Compound, Symmetry, System, Functional, Formation energy [eV]
ordered Hf0.5Ti0.5Cr2, #216, "neutral hafnium-on-chromium antisite (Hf_{Cr}), 24-atom host supercell, chemical potentials taken from the elemental phases", DFT (PBEsol), 1.61